Simulation summary

Crystal	Space group	Functional	Result
triclinic C6H12MgO14P2	P-1	r²SCAN+rVV10	elastic constant C44 13.6 GPa; elastic constant C55 28.8 GPa; elastic constant C66 22.4 GPa; elastic constant C14 -2.0 GPa; elastic constant C15 -10.0 GPa; elastic constant C16 0.8 GPa
orthorhombic YPtGe	Pnma	DFT-r2SCAN	elastic constant C11 189 GPa; elastic constant C12 67.6 GPa; elastic constant C13 80.5 GPa; elastic constant C22 234 GPa; elastic constant C23 131 GPa; elastic constant C33 219 GPa
tetragonal CrPt4CuGa2	P4/mmm	DFT-r2SCAN	elastic constant C11 262 GPa; elastic constant C12 176 GPa; elastic constant C13 174 GPa; elastic constant C33 266 GPa; elastic constant C44 82.2 GPa; elastic constant C66 112 GPa
tetragonal HoCr2Si2	I4/mmm	DFT-r2SCAN	elastic constant C11 159 GPa; elastic constant C12 80.7 GPa; elastic constant C13 57.6 GPa; elastic constant C33 225 GPa; elastic constant C44 89.4 GPa; elastic constant C66 74.9 GPa
trigonal BaAl2Ti2O8	P-3	DFT-r2SCAN	elastic constant C15 4.2 GPa
monoclinic Sr2AgGa2	C2/m	DFT-r2SCAN	elastic constant C11 44.3 GPa; elastic constant C12 31.7 GPa; elastic constant C13 4.3 GPa; elastic constant C22 71.5 GPa; elastic constant C23 26.0 GPa; elastic constant C33 49.2 GPa
orthorhombic CaCo2AsN	Cmcm	DFT-r2SCAN	elastic constant C11 176 GPa; elastic constant C12 69.0 GPa; elastic constant C13 79.8 GPa; elastic constant C22 189 GPa; elastic constant C23 68.0 GPa; elastic constant C33 213 GPa
rhombohedral Ba4Ir3TaO12	R-3m	DFT-r2SCAN	elastic constant C11 230 GPa; elastic constant C12 89.7 GPa; elastic constant C13 103 GPa; elastic constant C33 282 GPa; elastic constant C44 37.7 GPa; elastic constant C14 1.0 GPa
hexagonal ordered Ba0.5Ca0.5As	P-62m	r²SCAN+rVV10	elastic constant C11 70.3 GPa; elastic constant C12 30.0 GPa; elastic constant C13 29.2 GPa; elastic constant C33 78.1 GPa; elastic constant C44 24.7 GPa
monoclinic LiErO2	P21/c	DFT-r2SCAN	elastic constant C46 -0.9 GPa
monoclinic Cs6Cr2O7	P21/c	r²SCAN+U	elastic constant C44 17.1 GPa; elastic constant C55 11.7 GPa; elastic constant C66 14.7 GPa; elastic constant C15 3.7 GPa; elastic constant C25 0.0 GPa; elastic constant C35 -1.6 GPa
monoclinic BaRh4S8	C2/m	DFT-r2SCAN	elastic constant C44 50.3 GPa; elastic constant C55 68.5 GPa; elastic constant C66 58.3 GPa; elastic constant C15 6.0 GPa; elastic constant C25 8.8 GPa; elastic constant C35 -4.3 GPa